Mo3S4Se2 in Cm, No. 8, P = 6 GPa by GFN1-xTB (tight binding) (remark: doubtful) => electron band mass 0.94 m_e